DFT results

Within DFT-r2SCAN, Ga2SbTi5 in I4/mcm is found to have a total magnetic moment per atom of 0.24 μ_B/atom. BaSiO3 in R-3m was studied in DFT-r2SCAN, where its effective mass of electrons equals 0.44 m_e. Bi2BrClS2 in Pmm2 was studied in r2SCAN+rVV10 shifted to the HSE06 gap, where its refractive index along the a axis at 589 nm equals 3.05, its refractive index at 589 nm for light polarized along b equals 4.54 and its refractive index n in the crystallographic c direction at λ = 589 nm equals 2.85. Within r2SCAN+rVV10, Bi2F2OS in Pmc2_1 is found to have a magnitude of the S quadrupole coupling constant of 4.35 MHz and a highest S NQR frequency of 2.32 MHz. P3ScSr3 in Pnma was studied in r2SCAN+rVV10, where its dNN(Sc–P) equals 2.57 Å and its dNN(Sr–P) equals 3.02 Å. Ni3Zn in Pm-3m was studied in DFT-r2SCAN, where its interband contribution to ε2 at 0.5 eV equals 52, its interband contribution to ε2 at 0.75 eV equals 67, its interband contribution to ε2 at 1 eV equals 70, its interband contribution to ε2 at 1.25 eV equals 36, its interband contribution to ε2 at 1.5 eV equals 23 and its interband contribution to ε2 at 2 eV equals 19. CsPS4Sn in Pnma was studied in r2SCAN+rVV10 shifted to the HSE06 gap, where its theoretical absorption threshold measured from the band-gap energy equals 0.05 eV, its photon energy hν at the 10 per micron onset of direct absorption equals 3.39 eV, its α_dir(589 nm) equals 0.00 per μm and its limiting efficiency of a 0.5-micrometre-thick solar cell based on the direct absorption spectrum equals 10.2 %. Pd2SiTb in Pnma was studied in DFT-r2SCAN, where its dNN(Pd–Si) equals 2.48 Å and its dNN(Tb–Pd) equals 2.96 Å. Within DFT-r2SCAN, ScCoAl4 in Cmcm is found to have an average imaginary part of the interband relative permittivity (800–2500 nm) of 38. NbTcS4 in Pm was studied in r2SCAN+rVV10, where its average Bader charge of Nb equals 1.73 e, its average Bader charge of Tc equals 0.91 e and its average Bader charge of S equals -0.66 e. AuCa2Te in Cmcm was studied in r2SCAN+rVV10, where its Vzz(Te) equals 2.64 ×10²¹ V/m² and its ηQ(Te) equals 0.63. Within DFT-r2SCAN, LaAu5Zn in I-4m2 is found to have an interband contribution to ε2 at 3 eV of 9.3 and an interband contribution to ε2 at 5 eV of 6.5.